Simulation summary

r2SCAN gives a (100)-oriented surface of Mo₂C (No. 58) a surface energy σ of 3.1 J/m².
r2SCAN predicts that a (021)-oriented surface of TaFeSi₂ (No. 55) has a surface energy σ of 2.0 J/m².